Simulation summary

rev-vdW-DF2 predicts that rhombohedral Hf$_2$Ta$_3$Pt in R-3m has a lowest ω$_{opt}$(Γ) (< 0 if imaginary) of 78.08 1/cm.